Computed values

At the r2SCAN level, Ca3Ir2C (space group C2/c) shows a N(EF) including spin-orbit coupling of 0.48 per eV per atom and a cohesive energy with SOC of 4.85 eV atom⁻¹.